Pt₄Sc₃Y (space group P4/mmm) / r2SCAN / wavelength (dip in reflectance) 420 nm / reflectance (dip in reflectance) 17 %
Al₃CuSn₂Y₃ (space group P6̄2m) / r2SCAN / wavelength (dip in reflectance) 420 nm / reflectance (dip in reflectance) 49 %
As₄Rh (space group P2₁/c) / r2SCAN / wavelength (dip in reflectance) 660 nm / reflectance (dip in reflectance) 42 %
CaGe₂Ir₂ (space group I4/mmm) / r2SCAN / wavelength (dip in reflectance) 440 nm / reflectance (dip in reflectance) 34 %